Computed values

compound	system	method	remark	adsorption energy before reaction (negative if bound) [eV]	reaction energy (from the separated reactants to the separated products) [eV]	reaction energy (from the separated reactants to the adsorbed products, before desorption) [eV]	desorption energy of the gaseous product [eV]
Si(111) covered by 1 ML F (one per top Si atom)	etch step (*Si)3Si• + CH2F2(g) → (*Si)3SiF + CH2F(g) (the dangling bond taking F from CH2F2), in-plane supercell area: 1.15 nm2	r²SCAN+rVV10	not checked against measurements	-0.26	-0.58	-0.70	0.12